Calculations on orthorhombic NiW2C2 (Imm2, No. 44) with DFT-r2SCAN (remark: the magnetic order is undecided) yield a largest atomic moment of 0.42 μB, a magnetisation of 0.13 T, a size of the spin polarisation at Fermi level of 7 % and a lead of parallel spins over the best other order of 2 meV per magnetic atom.

Calculations on monoclinic Sn3Co3As4 (C2/c, No. 15) with r2SCAN+rVV10 yield a largest atomic moment of 0.56 μB, a magnetisation of 0.06 T, a size of the spin polarisation at Fermi level of 25 % and a lead of parallel spins over the best other order of 8 meV per magnetic atom.

Calculations on Y2ScFe6Os3B6 (R-3m) with DFT-r2SCAN yield a largest atomic moment of 2.16 μB, a magnetisation of 0.00 T, a size of the spin polarisation at Fermi level of 0.00 % and a lead of parallel spins over the best other order of -27 meV per magnetic atom.

With DFT-r2SCAN, we obtain for orthorhombic Al2AuCr (Cmmm, No. 65) a largest atomic moment of 2.62 μB, a magnetisation of 0.00 T and a size of the spin polarisation at Fermi level of 0.00 %.

Calculations on trigonal Zn2NiMnHfGe4 (P3m1, No. 156) with DFT-r2SCAN yield a largest atomic moment of 4.06 μB, a magnetisation of 0.01 T, a size of the spin polarisation at Fermi level of 15 % and a lead of parallel spins over the best other order of -33 meV per magnetic atom.

Calculations on CrVBO5 (C2/c) with DFT-r2SCAN yield a largest atomic moment of 2.27 μB, a magnetisation of 0.30 T and a lead of parallel spins over the best other order of 6 meV per magnetic atom.

Calculations on monoclinic Co5NiO12 (C2/m, No. 12) with r2SCAN+U+rVV10 yield a largest atomic moment of 1.03 μB, a magnetisation of 0.00 T and a lead of parallel spins over the best other order of -17 meV per magnetic atom.

With DFT-r2SCAN, we obtain for Mn5Al2Si3 (P4/mmm) a largest atomic moment of 3.45 μB, a magnetisation of 0.00 T, a size of the spin polarisation at Fermi level of 0.00 % and a lead of parallel spins over the best other order of -78 meV per magnetic atom.

Calculations on monoclinic VNb2O4 (C2/m, No. 12) with r2SCAN+U (remark: the magnetic order is undecided) yield a largest atomic moment of 1.55 μB, a magnetisation of 0.28 T, a size of the spin polarisation at Fermi level of 9 % and a lead of parallel spins over the best other order of 4.1 meV per magnetic atom.

Calculations on tetragonal AlMnB4 (I-4m2, No. 119) with DFT-r2SCAN yield a largest atomic moment of 2.59 μB, a magnetisation of 0.60 T, a size of the spin polarisation at Fermi level of 31 % and a lead of parallel spins over the best other order of 7 meV per magnetic atom.

With DFT-r2SCAN, we obtain for tetragonal GaZnFe2 (P4/mmm, No. 123) a largest atomic moment of 2.77 μB, a magnetisation of 0.00 T, a size of the spin polarisation at Fermi level of 0.00 % and a lead of parallel spins over the best other order of -38 meV per magnetic atom.

With DFT-r2SCAN, we obtain for SrSc2O2 (P4/mmm) a largest atomic moment of 0.11 μB, a magnetisation of 0.00 T and a size of the spin polarisation at Fermi level of 0.00 %.

With DFT-r2SCAN, we obtain for YFe4Al8 (I4/mmm) a largest atomic moment of 2.01 μB, a magnetisation of 0.43 T, a size of the spin polarisation at Fermi level of 45 % and a lead of parallel spins over the best other order of 5 meV per magnetic atom.

Calculations on Mn4N3 (C2/m) with DFT-r2SCAN yield a largest atomic moment of 3.46 μB, a magnetisation of 0.00 T, a size of the spin polarisation at Fermi level of 0.00 % and a lead of parallel spins over the best other order of -236 meV per magnetic atom.

With DFT-r2SCAN, we obtain for tetragonal CoMn2 (I4/mmm, No. 139) a largest atomic moment of 3.40 μB, a magnetisation of 0.00 T, a size of the spin polarisation at Fermi level of 0.00 % and a lead of parallel spins over the best other order of -182.9 meV per magnetic atom.

Calculations on triclinic VCrF7 (P-1, No. 2) with r2SCAN+U+rVV10 yield a largest atomic moment of 2.23 μB, a magnetisation of 0.00 T and a lead of parallel spins over the best other order of -3 meV per magnetic atom.

Calculations on orthorhombic Ga2Mn3CrHf6N2 (Ima2, No. 46) with DFT-r2SCAN yield a largest atomic moment of 3.45 μB, a magnetisation of 0.00 T and a size of the spin polarisation at Fermi level of 0.00 %.

With r2SCAN+U, we obtain for rhombohedral BaNiSe2O8 (R-3, No. 148) (remark: the magnetic order is undecided) a largest atomic moment of 1.73 μB, a magnetisation of 0.14 T and a lead of parallel spins over the best other order of 0.0 meV per magnetic atom.

With r2SCAN+rVV10, we obtain for Mg2Cr2S5 (P2/m) (remark: the magnetic order is undecided) a largest atomic moment of 2.80 μB, a magnetisation of 0.43 T and a lead of parallel spins over the best other order of 0.0 meV per magnetic atom.

With r2SCAN+U, we obtain for FeVO3 (P21/c) a largest atomic moment of 3.88 μB, a magnetisation of 0.71 T and a lead of parallel spins over the best other order of -155 meV per magnetic atom. When FeVO3 (phase not stated) is measured, the saturation moment per atom is 0.03 μB (4.2 K, at 11 kG, weak net moment, vibrating coil magnetometer).

With DFT-r2SCAN, we obtain for rhombohedral Ti2SrH6 (R-3m, No. 166) a largest atomic moment of 0.76 μB, a magnetisation of 0.02 T and a size of the spin polarisation at Fermi level of 29 %.

With r2SCAN+U+rVV10, we obtain for hexagonal MoF4 (P63/m, No. 176) a largest atomic moment of 0.98 μB, a magnetisation of 0.00 T and a lead of parallel spins over the best other order of -42 meV per magnetic atom.

With DFT-r2SCAN, we obtain for cubic Cu3Mn (Pm-3m, No. 221) a largest atomic moment of 3.94 μB, a magnetisation of 0.00 T, a size of the spin polarisation at Fermi level of 0.00 % and a lead of parallel spins over the best other order of -58 meV per magnetic atom.

Calculations on rhombohedral RuAg3Cl6 (R3, No. 146) with r2SCAN+rVV10 yield a largest atomic moment of 0.69 μB, a magnetisation of 0.00 T and a lead of parallel spins over the best other order of -3 meV per magnetic atom.

With DFT-r2SCAN, we obtain for ZrCo4Rh5 (P4/m) a largest atomic moment of 2.21 μB, a magnetisation of 0.94 T, a size of the spin polarisation at Fermi level of 51 % and a lead of parallel spins over the best other order of 86 meV per magnetic atom.

Calculations on SrOs2O6 (R32) with DFT-r2SCAN yield a largest atomic moment of 0.97 μB and a magnetisation of 0.00 T.

With r2SCAN+U+rVV10, we obtain for orthorhombic MoOsScZnBa4O12 (Pmmn, No. 59) a largest atomic moment of 1.29 μB, a magnetisation of 0.00 T and a lead of parallel spins over the best other order of -48 meV per magnetic atom.

With DFT-r2SCAN, we obtain for MnNb4Te4 (P4/m) a largest atomic moment of 2.05 μB, a magnetisation of 0.00 T, a size of the spin polarisation at Fermi level of 0.00 % and a lead of parallel spins over the best other order of -20 meV per magnetic atom.

With DFT-r2SCAN, we obtain for Ti11Co2NiC11 (P4/mmm) (remark: the magnetic order is undecided) a largest atomic moment of 1.79 μB, a magnetisation of 0.19 T, a size of the spin polarisation at Fermi level of 53 % and a lead of parallel spins over the best other order of 0.0 meV per magnetic atom.

With DFT-r2SCAN, we obtain for V2NiIn5 (P4/mbm) a largest atomic moment of 2.54 μB, a magnetisation of 0.00 T, a size of the spin polarisation at Fermi level of 0.00 % and a lead of parallel spins over the best other order of -426 meV per magnetic atom.

Calculations on orthorhombic TiCoLa2S5 (Pmc21, No. 26) with r2SCAN+rVV10 yield a largest atomic moment of 1.42 μB and a magnetisation of 0.00 T.

With DFT-r2SCAN, we obtain for monoclinic Hf3Te (C2/m, No. 12) (remark: the magnetic order is undecided) a largest atomic moment of 0.11 μB, a magnetisation of 0.04 T, a size of the spin polarisation at Fermi level of 31 % and a lead of parallel spins over the best other order of 2 meV per magnetic atom.